DFT results

CuZn5 (Cm) by DFT-r2SCAN => real permittivity ε′ at 633 nm -2.3, absorptive part ε2 of the complex permittivity for 633 nm light 43